When ordered Mg₀.₇₅Hg₀.₂₅Te in P-43m, cubic is calculated with r2SCAN+rVV10, the cell volume per atom is 33.7 Å³/atom.
When Mg₂CdO₃ in Cmc2₁, orthorhombic (temperature: 300) is calculated with r²SCAN, the c-axis κ_lat at 300 K from first-principles Boltzmann transport (r²SCAN) is 20.04 W m⁻¹ K⁻¹.
We ran r2SCAN+rVV10 on ordered InSe₀.₅S₀.₅ in P-6m2, hexagonal and found that its formation energy is -0.67 eV per atom.
We ran r²SCAN on rock-salt ScS in Fm-3m and found that its ρ(300 K) for 8 nm × 8 nm wire from r2SCAN is 38.2 uOhm cm.
When a ZrNiIr(110) slab in Imma, orthorhombic (spin-paired calculation) is calculated with r²SCAN, the work function Φ is 4.01 eV.
When the (21-30) surface of AcN in P63mc is calculated with r2SCAN+rVV10, the surface energy per unit area is 0.90 J/m^2.
We ran r2SCAN+rVV10 on a Mg₂CdSe₃(010) slab in Cmc2₁, orthorhombic and found that its surface energy per unit area is 0.53 J/m^2.
When Co2ZrAl (Fm-3m) is measured, the saturation moment per atom is 0.152 μB (L2_1). We ran r²SCAN on Co₂ZrAl in Fm-3m, cubic and found that its maximum local magnetic moment is 1.26 μB, its saturation magnetization is 0.00 T, its magnitude of the spin polarization at the Fermi level is 0.00 % and its ferromagnetic stabilization energy relative to the lowest competing magnetic order is -52 meV per magnetic atom.
We ran r²SCAN on MgZr₂N₃ in Immm, orthorhombic and found that its crystallographic density D_x is 5.94 g/cm3, its energy above the convex hull of competing phases is 19 meV/atom, its cohesive energy per atom is 6.30 eV per atom and its D(E_F) is 0.20 per eV per atom.
When Mg₂CdZn₂S₅ in I-4m2, tetragonal is calculated with derived from AMSET without the carriers' screening of phonons (r2SCAN's bands fitted to HSE06's, with spin-orbit coupling), and from the phonons' Boltzmann equation (r2SCAN+rVV10), the peak n-type ZT at 600 K with the lattice thermal conductivity scaled from 300 K is 0.041.
When Ag₃InGa₂Se₆ in I-4, tetragonal is calculated with r2SCAN+rVV10, the G is 14 GPa and the Young's modulus E is 38 GPa.
We ran derived from AMSET without the carriers' screening of phonons (r2SCAN's bands fitted to HSE06's, with spin-orbit coupling), and from the phonons' Boltzmann equation (r2SCAN) on wurtzite-stannite Cu2CdGeS4 in Pmn21 and found that its peak p-type ZT at 300 K with the calculated lattice thermal conductivity is 0.053.
When Cu₆MoO₈ in R-3, rhombohedral is calculated with r2SCAN+U, the maximum local magnetic moment is 1.29 μB, the saturation magnetization is 0.00 T and the ferromagnetic stabilization energy relative to the lowest competing magnetic order is -50 meV per magnetic atom.
We ran r²SCAN on Er₂Cu₂Pb in P4/mbm, tetragonal and found that its cell volume per atom is 20.8 Å³/atom.
When K2Mg5In3 in I4/mmm is calculated with isotropic Eliashberg theory in r2SCAN, the isotropic Eliashberg T_c is 0.0 K.
When Cu₂MoO₅ in C2/m, monoclinic is calculated with HSE06, on the structure from r2SCAN, the ε_inf is 4.06.